Simulation summary

| Crystal | Symmetry | Theory | Calculated minimum direct energy gap [eV] |
|---|---|---|---|
| Li2CrH4 | I4/mmm | hybrid DFT (HSE06) | 2.75 |